DFT results

Sr2Au3ZnGa4 in P-4m2
functional: r2SCAN
calculated band gap: 0.0 eV

MnOPSi in Pmc2_1
functional: r2SCAN
electron effective mass along the a axis: 0.59 m_0
me*[001]: 1.8 m_0
me* along b: 5.8 m_0

AgRhF5 (silver rhodium fluoride) in C2/c
functional: HSE06
calculated smallest direct band-gap energy Eg,dir: 0.50 eV

chalcopyrite AlLiTe2
functional: r²SCAN+rVV10
bulk modulus B0: 32 GPa

AsBi2I3Sr6 in C2/m
functional: r²SCAN+rVV10
ΔE_hull: 15 meV atom⁻¹
E_coh per atom: 3.56 eV atom⁻¹
crystal density: 5.00 g/cc
E_form (SOC): -1.528 eV atom⁻¹

OsO4 (osmium oxide) in I-42m
functional: r²SCAN+rVV10
rate of change of the band gap with pressure: -90.6 meV/GPa
calculated V(dE_g/dV): 1.44 eV
calculated slope of the minimum direct gap vs. ln(V/V0): 1.62 eV
bulk modulus −V(∂P/∂V): 15.9 GPa

K3Tm3ZrS8 (potassium thulium zirconium sulfide) in R-3m
functional: r²SCAN+rVV10
atomic volume: 26 Å^3/atom

RbAgS (rubidium silver sulfide) in Cmcm
functional: r²SCAN+rVV10
principal component of the electric field gradient at the sulfur site: -8.57 ×10²¹ V/m²
η of the EFG at S: 0.40
magnitude of CQ(S): 14.4 MHz
maximum sulfur nuclear quadrupole resonance (NQR) frequency: 7.38 MHz

elpasolite Cl6Cs2HoNa
functional: r²SCAN+rVV10
remark: 4f levels left out
calculated band gap: 5.8 eV

Zr-Cu-Zn compound ZrCu3Zn2 in P6_3/mmc
functional: r2SCAN
CIELAB lightness: 79
redness (a*): 4
b* coordinate in CIELAB colour space: 9
metric chroma C*ab: 10

Ni6AlGe (nickel aluminum germanide) in P4/mmm
functional: r2SCAN
unscreened free-electron (Drude) plasma energy: 2.95 eV
position of the lowest plasmon resonance: 19.16 eV
−Re(ε)/Im(ε) at a wavelength of 633 nm: 0.49
solar energy absorption of an opaque layer: 33 %
visible light transmission (VLT) through a 10 nm film: 19 %
spectral extent of optical hyperbolicity: 0.00 eV

HfZrB4 (hafnium zirconium boride) in Pmmm
functional: r2SCAN
C11: 600 GPa
C12: 123 GPa
C13: 59.2 GPa
C22: 451 GPa
C23: 123 GPa
C33: 599 GPa

PtAgAu2 in Cmmm
functional: r2SCAN
ε1 at 633 nm: -8.4
imaginary permittivity ε″ at 633 nm: 16

Y-Cu-In-Ga compound Y2Cu4InGa3 in P-4m2
functional: r2SCAN
ρ × λ (worst axis): 14.2 ×10⁻¹⁶ Ω m²

Sr-Ag-In compound Sr5AgIn4 in P4/mmm
functional: r2SCAN
reflection dip wavelength λ_dip: 530 nm
R at the reflectance dip: 53 %

ClTeY in Pmmn
functional: r²SCAN+SOC
valence-band spin-splitting energy: 0.00 meV
linear-in-k valence-band spin-splitting parameter: 0.00 eV Å
conduction band spin-splitting energy: 0.00 meV
linear spin-splitting coefficient of the conduction band: 0.00 eV Å